First-principles data

When the recoil ejection of Cl from the surface of Cl/Si(111) with one Cl atop every surface Si atom (kick 25° from the outward normal at a random open azimuth to the Cl atom, which has 1 Cl-Si bond to the surface and is outermost, 1.15 nm² cell at 0 K) is calculated with HSE06 on r²SCAN geometries (remark: the same calculation in r2SCAN missed its lab check on differences between elements' cohesive energies), the E<sub>removal</sub> (neutral Cl to infinite separation, unrelaxed) is 3.99 eV.